{"compound": "GaLiSSe", "space_group": "No. 31", "system": "arsenic dopant on a selenium site, 12.5% As-doped", "method": "PBEsol", "largest single-site spin moment (m_max) [μB]": 0.251}
{"compound": "IrRu2Fe6Ni3", "space_group": "Cmmm", "method": "PBE", "largest single-site spin moment (m_max) [μB]": 2.302}
{"compound": "tolbachite (CuCl2)", "space_group": "No. 12", "system": "nanosheet, 3 layers thick", "method": "PBE+D4", "largest single-site spin moment (m_max) [μB]": 0.526}
{"compound": "CoNaCs2F6", "space_group": "No. 166", "method": "PBE0", "largest single-site spin moment (m_max) [μB]": 3.309}